DFT results

1. oxygen vacancy near the a-Y2O3/a-SiO2 interface, 4-coordinated site (all Y) in amorphous Y2O3, 2.7 Å away from interface 1: DFT (r2SCAN) (remark: one site in one model; a metastable level in HSE06; a nearby site is lower; a lower state of another sort isn't counted; the same calculation in HSE06 missed its lab check) thermodynamic charge-state transition energy (+1/0) measured from the valence band top of amorphous Y2O3 2.91 eV